Calculations on tetragonal YbMnSb$_{2}$ (P4/nmm, no. 129) with DFT-r2SCAN yield a perceptual lightness L* of 70, an a* of 8, a CIELAB b* (+ yellow, − blue) of 0.00 and a C*$_{ab}$ of 8.
Calculations on rhombohedral LaAuAl$_{4}$Si$_{2}$ (R-3m, no. 166) with DFT-r2SCAN yield a perceptual lightness L* of 76, an a* of -2, a CIELAB b* (+ yellow, − blue) of 2 and a C*$_{ab}$ of 3.
Calculations on orthorhombic ZrRh$_{3}$In$_{2}$ (Cmmm, no. 65) with DFT-r2SCAN yield a perceptual lightness L* of 73, an a* of 1, a CIELAB b* (+ yellow, − blue) of 1 and a C*$_{ab}$ of 1.
With r2SCAN+rVV10, we obtain for tetragonal SrSn$_{2}$Bi (P4/mmm, no. 123) a perceptual lightness L* of 91, an a* of -1, a CIELAB b* (+ yellow, − blue) of 2 and a C*$_{ab}$ of 2.
Calculations on tetragonal V$_{4}$Mo$_{3}$Sn (P4/mmm, no. 123) with DFT-r2SCAN yield a perceptual lightness L* of 80, an a* of 1, a CIELAB b* (+ yellow, − blue) of 0.00 and a C*$_{ab}$ of 1.
Calculations on Rb2Na(CO3)2 (R-3m) with DFT-r2SCAN yield a perceptual lightness L* of 25, an a* of 32, a CIELAB b* (+ yellow, − blue) of 7 and a C*$_{ab}$ of 33.
Calculations on orthorhombic Ru$_{6}$GaAl$_{5}$ (Immm, no. 71) with DFT-r2SCAN yield a perceptual lightness L* of 62, an a* of 31, a CIELAB b* (+ yellow, − blue) of -5 and a C*$_{ab}$ of 31.
Calculations on tetragonal Ca$_{5}$Pd$_{2}$In (I4/mcm, no. 140) with DFT-r2SCAN yield a perceptual lightness L* of 82, an a* of 3, a CIELAB b* (+ yellow, − blue) of 3 and a C*$_{ab}$ of 4.
Calculations on SbTe3 (C2/m) with r2SCAN+rVV10 yield a perceptual lightness L* of 97, an a* of 0.00, a CIELAB b* (+ yellow, − blue) of 1 and a C*$_{ab}$ of 1.
With DFT-r2SCAN, we obtain for orthorhombic Y$_{2}$AuSn$_{3}$ (Fmmm, no. 69) a perceptual lightness L* of 81, an a* of 2, a CIELAB b* (+ yellow, − blue) of 5 and a C*$_{ab}$ of 6.
Calculations on monoclinic Sn$_{6}$AsSe$_{3}$S$_{2}$ (C2/m, no. 12) with r2SCAN+rVV10 yield a perceptual lightness L* of 83, an a* of -3, a CIELAB b* (+ yellow, − blue) of -3 and a C*$_{ab}$ of 4.
Calculations on tetragonal Y$_{2}$Sc (I4/mmm, no. 139) with DFT-r2SCAN yield a perceptual lightness L* of 75, an a* of -2, a CIELAB b* (+ yellow, − blue) of 3 and a C*$_{ab}$ of 3.